DFT results

YTeBr in P4/nmm (on the lattice of YTeCl) was studied in HSEsol, where its calculated direct band gap equals 1.090 eV.
Within r2SCAN+SOC, SnThTl2S4 in P2/m is found to have a calculated direct band gap of 1.318 eV.
Mg2RaS2O in Immm was studied in HISS, where its calculated direct band gap equals 3.731 eV.
Within rev-vdW-DF2, ZrHfPb2O6 in P1 is found to have a calculated direct band gap of 2.722 eV.
InGaAl2N4 in Amm2 was studied in DD-RSH-CAM, where its calculated direct band gap equals 3.289 eV.
AlNaSbH in P6_3mc (on the lattice of NaAlAsH) was studied in r²SCAN, where its calculated direct band gap equals 3.009 eV.
Within HSE06, 33R-SiC in R3m (+3% biaxial strain in the (0001) plane) is found to have a calculated direct band gap of 4.017 eV. Experimentally, unstrained SiC (cubic, F-43m) has a smallest direct gap of 6.0 eV (300 K).
Within HISS, LiScBaSSe2 in Cmcm (+1% biaxial strain in the (100) plane) is found to have a calculated direct band gap of 2.812 eV, a strain-induced change in total energy of 1.617 meV per atom and an average in-plane stress (tensile positive) of 1.097 GPa.
YAlO2S in P4mm was studied in DD-RSH-CAM, where its calculated direct band gap equals 5.450 eV.
Within DD-r2SCANH+SOC, HgCd4S4Te in Imm2 (+1% biaxial strain in the (001) plane) is found to have a calculated direct band gap of 1.252 eV.
wurtzite-derived Mg2SbN3 was studied in BLYP, where its calculated direct band gap equals 1.749 eV.
Ga2Al2NAs3 in Pmm2 was studied in HSE06, where its calculated direct band gap equals 0.910 eV.